Computed values

Formula; Space group; System; Method; Remark; Result
zinc-blende GaAs; F-43m; Hf on Ga's site, net spin 0 μB at charge +1 and 1 μB at charge 0; HSE06 + one-dimensional multiphonon theory; "other routes probably dominate; such values missed their lab check badly, and real capture can be far faster"; "direct NMP electron capture cross section, 300 K, charge state +1 3.4e-20 cm²; direct NMP electron capture cross section, 150 K, charge state +1 8.6e-20 cm²; direct NMP electron capture cross section, 450 K, charge state +1 2e-20 cm²; electron capture coefficient Cn at 300 K by direct multiphonon capture, initial charge state +1 1.6e-12 cm³/s; Ea of the electron capture cross section around 300 K, defect initially in charge state +1 -0.03 eV"
InGaZnO4; P2/m; Tc on Ga's site, with its cations ordered, net spin 1 μB at charge +3 and 2 μB at charge +2; DFT (r2SCAN); "one charge would lose its carrier to a band; such energies were too low in their lab check"; "vertical emission energy for radiative capture of an electron by the defect in charge state +3 1.25 eV; vertical hole photoionization energy of the defect in charge state +3 0.54 eV"